At the r2SCAN level, LaAuO3 (Pbcm) shows a computed least direct gap of 2.25 eV.

According to r2SCAN, CaMg₁₁Pd (C2/m) has a shear modulus of 20 GPa and a Young's modulus of 53 GPa.